According to DFT (r2SCAN), aluminum titanium niobium oxide (Al₁₆Ti₇NbO₄₀) [Fmm2] has a G of 101 GPa and a Young's modulus of 259 GPa.
At the DFT (r2SCAN) level, NbPdB [Cmcm] shows a ρ_calc of 9.31 g/cm3, a formation energy ΔEcp relative to the most competing phases of -1 meV/atom, a cohesive energy Ec of 6.21 eV/atom and a D(EF) of 0.45 per eV per atom.
According to r²SCAN+rVV10, the (0001) surface of γ-In2S3 [P-3m1] has a surface energy γ of 0.14 J m-2.
At the hybrid DFT (HSE06) level, In₄Se₅S [C2/m] shows a calculated direct gap Eg^dir of 0.52 eV.
According to DFT (r2SCAN), the (10-12) surface of Zr6Ti4Al3Sb3 [P-62m] has a surface energy γ of 1.73 J m-2.
At the r²SCANh level, radium magnesium zinc oxide (RaMg₇Zn₂₄O₃₂) [P1] shows a calculated Eg (with SOC) of 2.71 eV, a ρ_calc of 5.34 g/cm3 and a formation energy ΔEcp relative to the most competing phases of 54 meV/atom.
According to derived from HSE06, and from the study of self-trapping (r²SCAN, with the carrier's self-interaction removed), with any spin-orbit correction, Na₂MgGeO₄ [Pc] has a calculated band gap (including any spin-orbit correction) minus the self-trapped hole level depth of 3.17 eV.
According to DFT (r2SCAN), Hf₂AuAl₃ intermetallic [R3̄m] has a highest magnetic moment on any atom of 0.21 μB, a volume magnetization μ0M of 0.07 T, an absolute DOS spin polarization at EF of 2 % and an energy by which FM order is favored over the best competing order of 6 meV per magnetic atom.
At the r²SCAN+rVV10 level, a (0 0 1) slab of CNSOF₅ [P1̄] shows a surface energy γ of 0.10 J m-2.
At the r²SCAN+rVV10 level, a (1 1 0) slab of full-Heusler Ni₂ZrGa (spin-paired calculation) shows a surface energy γ of 1.93 J m-2.
At the RPBE level, a (0 0 1) slab of osmium zinc silicide (Os₅ZnSi₄) [P4/mmm] shows a RPBE ΔE_ads(*N) of -0.24 eV.
According to DFT (r2SCAN), hafnium tungsten oxide (Hf₁₅WO₃₂) [Cm] (remark: the magnetic order is undecided) has a highest magnetic moment on any atom of 0.84 μB, a volume magnetization μ0M of 0.05 T and an energy by which FM order is favored over the best competing order of 0.0 meV per magnetic atom.